Computed values

[PBEsol] Zr5Sn3Si (P63/mcm, No. 193), aluminum replacing silicon, sublattice concentration 1/4: DOS within ~0.4 eV of EF = 0.610 states/eV per atom
[LDA] GeAsSe, silicon replacing arsenic in a sheet, sublattice concentration 1/12 (remark: doubtful): total magnetic moment per cell = 0.008 Bohr magnetons, largest on-site spin moment = 0.001 Bohr magnetons
[PBEsol+DMFT] CoNiInSb (Pmma, No. 51): largest lasting magnetic moment of any d shell in the paramagnetic regime = 0.591 Bohr magnetons, largest unscreened (instantaneous) d-shell local moment = 1.479 Bohr magnetons
[PBEsol] NaHgPO4 (Cmcm, No. 63), silicon replacing phosphorus, sublattice concentration 1/4: ΔE_sub = 1.52 eV
[HSE06] SrIn2I4 (C2/m): minimum interatomic distance = 3.244 Å
[r²SCAN] Pd3Ag13 (Amm2, No. 38): lattice constant a = 8.207 Å, cell parameter along the b axis = 7.944 Å, cell parameter along the c axis = 8.221 Å
[HSEsol+SOC] Zr2AuAg (P4/mmm, No. 123), (110) surface plane, 8.6 Å thin film (remark: doubtful: it includes the strain energy of another functional's geometry): E_surf = 1.57 J m⁻²
[LDA] Au2Sn3 (R-3c), (10-11) surface, 11.7 Å film: DOS within ~0.2 eV of EF = 0.468 states/eV per atom
[AM05] Ruddlesden-Popper Sr2TiO4 (I4/mmm), Lu substituting for Sr, 1 in 10 (remark: doubtful): total magnetic moment per cell = 0.095 Bohr magnetons, largest on-site spin moment = 0.018 Bohr magnetons
[r²SCAN] Ca2Ir5B4 (Fmmm), neutral Ir vacancy (site 1 of 3), 44-atom cell: mean radial displacement of the defect's first coordination shell (positive outward) = 0.140 Å, largest atomic shift in the host crystal = 0.264 Å
[HSEsol] NbS2 (P-6m2, No. 187), 2D sheet, 4 monolayers: work function Φ = 6.40 eV
[PET-MAD-S 1.6 (machine-learned potential)] Ba6Zn6Ge3Sn2Si (P-62m, No. 189): vt (polycrystal) = 2.353 km s⁻¹, Debye temperature derived from elastic moduli = 253.3 K
[r2SCAN+rVV10] ilmenite-type NaMnCl3, (0001) surface plane, 12.3 Å thin film: E_surf = 0.20 J m⁻²
[PBEsol] ordered CaAuMg0.5Zn1.5Ga (C2, No. 5): heat of formation = -0.45 eV/atom
[r2SCAN+SOC] Sc2Pd2Ag (P4/mbm, No. 127), neutral scandium on the silver site, supercell size: 30 atoms: DOS within ~0.4 eV of EF = 0.681 states/eV per atom
[HSE06] AlB2-type ScB2, tin replacing scandium, sublattice concentration 1/8: ΔE_sub = 4.93 eV
[TPSS] hafnon (HfSiO4), sodium replacing hafnium, 25% Na-doped: total magnetic moment per cell = 3 Bohr magnetons, largest on-site spin moment = 0.416 Bohr magnetons
[HSE06] CsRbAuP (Ama2), neutral Cs interstitial, 32-atom cell: calculated largest spacing between adjacent energy levels near the Fermi level = 1.525 eV, calculated occupied-unoccupied gap = 0.000 eV
[r2SCAN+rVV10] MgYPd5P2 (P4/mmm, No. 123), neutral oxygen interstitial, 36-atom supercell, referenced to the pure elements: E_f = -0.58 eV
[PBEsol] Cd3Zn3S2Se4 (Pm, No. 6): V/N = 24.1 Å3/atom
[PET-MAD-S 1.6 (machine-learned potential)] YPdBC (P4/nmm), (100) surface, 11.1 Å film: E_surf = 1.82 J m⁻²
[HSE12] ZrHf2S (Cmcm, No. 63): V/N = 19.0 Å3/atom
[r²SCAN] CsCuAs (C2/m, No. 12): calculated bandgap energy = 0.00 eV
[PBEsol] Sr2Ca2Bi2S (I4/mmm, No. 139): Debye temperature derived from elastic moduli = 229.0 K